When a freestanding sheet of Mo1 S3 Se1 W1 (Cm) (3-layer-thick film) is calculated with PBEsol (remark: doubtful), the conduction band minimum below the vacuum level is 5.0 eV.

When the (11-20) face of Ge1 Mg1 N2 (R-3m) (8.9 Å thick layer) is calculated with PBE, the conduction band minimum below the vacuum level is 3.7 eV.